Compound  Functional  Shortest Si-Ir distance (adsorbate Si, surface Ir) [angstrom]  Adsorbate C–H bond length [angstrom]  Adsorbate C–Si bond length [angstrom]  Adsorbate Si–F bond length [angstrom]
SiF2CH3/Ir(111)  rev-vdW-DF2  2.36  1.10  1.86  1.62